{"formula": "tetragonal Li2O", "sg": "P42/mnm", "case": "(101) facet, thickness t = 12.4 Å", "xc": "HSE06", "calculated smallest direct gap [eV]": 4.086}
{"formula": "orthorhombic SnPb4Se5", "sg": "Immm", "xc": "HSE06", "calculated smallest direct gap [eV]": 0.478}
{"formula": "rhombohedral Sn3CdSe4", "sg": "R-3m", "case": "(10-10) facet, thickness t = 6.0 Å", "xc": "HSE06", "calculated smallest direct gap [eV]": 0.501}
{"formula": "YLi3As2", "case": "(10-10)-oriented film, ≈11-Å-thick layer with the outermost Li substituted by Ag, indices in the ordered crystal's lattice basis", "xc": "HSE06", "calculated smallest direct gap [eV]": 0.693}
{"formula": "rhombohedral UO2F2", "sg": "R-3m", "case": "isolated sheet, 2-layer stack", "xc": "HSE06+D3(BJ)", "calculated smallest direct gap [eV]": 5.043, "hole mass (harmonic mean over directions) [m_e]": 4.961}
{"formula": "orthorhombic Zn2MgSrF8", "sg": "Cmmm", "case": "(010) facet, thickness t = 7.0 Å", "xc": "HSE06", "calculated smallest direct gap [eV]": 6.954}
{"formula": "Ag2B2SSe3", "sg": "C2", "case": "(100) surface, 9.0 Å film", "xc": "HLE17", "calculated smallest direct gap [eV]": 2.190}
{"formula": "hexagonal Sc4C2SSe", "sg": "P-6m2", "case": "(11-20) facet, thickness t = 8.6 Å", "xc": "HISS+SOC", "calculated smallest direct gap [eV]": 1.296}
{"formula": "PtPdSe4", "sg": "C2/m", "case": "sheet, 1 layer", "xc": "rVV10", "calculated smallest direct gap [eV]": 0.897}
{"formula": "tetragonal Ga2MgGeN4", "sg": "I-42m", "case": "(100) facet, thickness t = 11.4 Å", "xc": "HSE12", "calculated smallest direct gap [eV]": 1.326}
{"formula": "CaSnS2", "sg": "P4/nmm", "case": "(101) surface, 7.6 Å film", "xc": "HSE06", "calculated smallest direct gap [eV]": 2.222}
{"formula": "Ga2AsSb", "sg": "I-42d", "case": "(110) surface, 6.3 Å film", "xc": "evGW0@r²SCAN", "calculated smallest direct gap [eV]": 1.532, "experimental value": "bulk GaAs0.5Sb0.5 (alloy, F-43m): band gap = 0.81 eV"}
{"formula": "orthorhombic InScTe3", "sg": "Cmc21", "case": "isolated sheet, 2-layer stack", "xc": "HSE03", "calculated smallest direct gap [eV]": 1.218}
{"formula": "HfZrTi2S8", "sg": "C2/m", "xc": "rVV10", "calculated smallest direct gap [eV]": 0.279}
{"formula": "orthorhombic Sr2BaO3", "sg": "Immm", "case": "(100) facet, thickness t = 5.5 Å", "xc": "HISS", "calculated smallest direct gap [eV]": 2.488}
{"formula": "tetragonal Hg2Cd2MgS5", "sg": "I-4m2", "case": "(100) facet, thickness t = 8.3 Å", "xc": "HSE06", "calculated smallest direct gap [eV]": 2.259}
{"formula": "rhombohedral Bi2PbS4", "sg": "R-3m", "case": "isolated sheet, 2-layer stack", "xc": "LDA (VWN)", "calculated smallest direct gap [eV]": 0.760}
{"formula": "orthorhombic Al2BAs3", "sg": "Imm2", "case": "(010) facet, thickness t = 5.7 Å", "xc": "r2SCAN", "calculated smallest direct gap [eV]": 0.618}
{"formula": "tetragonal NbRbAsO5Cl", "sg": "P4/nmm", "case": "(100) facet, thickness t = 10.0 Å", "xc": "r2SCAN", "calculated smallest direct gap [eV]": 3.451}
{"formula": "SbBO3", "sg": "P-1", "case": "sheet, 4 layers", "xc": "HSE03", "calculated smallest direct gap [eV]": 4.563}
{"formula": "rhombohedral HgCd4STe4", "sg": "R3m", "case": "(11-20) facet, thickness t = 4.5 Å", "xc": "HSE06", "calculated smallest direct gap [eV]": 2.587}
{"formula": "hexagonal AuSrP", "sg": "P-6m2", "case": "(11-20) facet, thickness t = 4.3 Å", "xc": "HSE06", "calculated smallest direct gap [eV]": 1.237}
{"formula": "rhombohedral Zn2HgS3", "sg": "R3m", "xc": "LDA", "calculated smallest direct gap [eV]": 0.527}
{"formula": "monoclinic Hg2SnCs2Te4", "sg": "C2/m", "case": "(010) facet, thickness t = 7.0 Å", "xc": "WC", "calculated smallest direct gap [eV]": 1.176}
{"formula": "triclinic CdPb2S2Se", "sg": "P1", "xc": "GAM", "calculated smallest direct gap [eV]": 1.379}
{"formula": "orthorhombic Ga2GeO5", "sg": "Cmcm", "case": "(010) facet, thickness t = 9.8 Å", "xc": "HISS", "calculated smallest direct gap [eV]": 5.127}
{"formula": "monoclinic InBiSb2Te6", "sg": "Pm", "case": "isolated sheet, 1 ML", "xc": "r²SCAN+D3(BJ)", "calculated smallest direct gap [eV]": 0.982}
{"formula": "rock salt AgBr", "sg": "Fm-3m", "xc": "HSE06@PBE", "calculated smallest direct gap [eV]": 3.611, "experimental value": "AgBr (phase not stated): smallest direct gap = 4.44 eV (4.2 K, exciton peak plus binding energy, optical absorption)"}
{"formula": "GaVO4", "sg": "Cmcm", "xc": "HSE06", "calculated smallest direct gap [eV]": 4.986}
{"formula": "monoclinic OsRuTe4", "sg": "P2/m", "case": "(110) facet, thickness t = 12.8 Å", "xc": "HSE06", "calculated smallest direct gap [eV]": 1.117}
{"formula": "Ba2HfOS3", "sg": "Immm", "xc": "TM", "calculated smallest direct gap [eV]": 1.734}
{"formula": "rhombohedral Ra2AsI", "sg": "R-3m", "case": "(11-20) facet, thickness t = 7.4 Å", "xc": "HSE06", "calculated smallest direct gap [eV]": 0.777}